Q: What does r2SCAN with HSE06 band edges give for the Se_i defect in MgCaSe2 in R-3m?
A: The emission FWHM at 300 K for electron capture in charge state +1 is 0.37 eV.

Task: estimate the r2SCAN with HSE06 band edges result for the N_O defect in calcium orthostannate in Imma (Wyckoff position 8h (0, 0.04, 0.25)).
Answer: photoluminescence linewidth at 300 K for recombination of a valence-band hole with the defect in charge state -1 0.60 eV

Task: estimate the r2SCAN with HSE06 band edges result for the Sb_Te defect in Zr2CaTeO8 in Cmmm (remark: further charges may be stable).
Answer: emission FWHM at 300 K for electron capture in charge state 0 0.70 eV

Q: What does r2SCAN with HSE06 band edges give for vanadium at the tin position in SnPtCa2O6 in P2_1/c?
A: The photoluminescence linewidth at 300 K for recombination of a valence-band hole with the defect in charge state 0 is 0.40 eV.

Q: What does r2SCAN with HSE06 band edges give for the N_O defect in tialite (aluminium titanate) (Wyckoff 4c, x = 0, y = 0.24, z = 0.25)?
A: The emission FWHM at 300 K for electron capture in charge state 0 is 0.70 eV.

Task: estimate the r2SCAN with HSE06 band edges result for interstitial Ar in ZrO2 in P42/nmc (remark: further charges may be stable).
Answer: photoluminescence linewidth at 300 K for recombination of a valence-band hole with the defect in charge state -1 0.46 eV

Task: estimate the r2SCAN with HSE06 band edges result for Li on Mg's site in SrMg3SiN4 in I41/a (site 16f at 0.02 0.41 0.56) (remark: further charges may be stable).
Answer: emission FWHM at 300 K for electron capture in charge state 0 0.52 eV

Task: estimate the DD-RSH-CAM result for the V_O defect in trigonal yttrium oxyfluoride (remark: further charges may be stable).
Answer: photoluminescence linewidth at 300 K for recombination of a valence-band hole with the defect in charge state +1 0.82 eV

Task: estimate the r2SCAN with HSE06 band edges result for the Al_i defect in Al4SiO8 in C2/m (remark: further charges may be stable).
Answer: photoluminescence linewidth at 300 K for recombination of a valence-band hole with the defect in charge state +2 0.98 eV

Q: What does r2SCAN with HSE06 band edges give for Al on Mg's site in Ca2MgWO6 in P21/c (remark: further charges may be stable)?
A: The photoluminescence linewidth at 300 K for recombination of a valence-band hole with the defect in charge state 0 is 0.68 eV.

Q: What does r2SCAN+rVV10 with HSE06 band edges give for the V_Te defect in Mg3Te2Se in Cc (Wyckoff position 4a (0.39, 0.25, 0.64)) (remark: further charges may be stable)?
A: The emission FWHM at 300 K for electron capture in charge state +1 is 0.52 eV.

Task: estimate the r2SCAN with HSE06 band edges result for the N_O defect in SrTe3O8 in P4_2/m (4j, frac. coords. 0.32 0.95 0) (remark: further charges may be stable).
Answer: emission FWHM at 300 K for electron capture in charge state 0 0.66 eV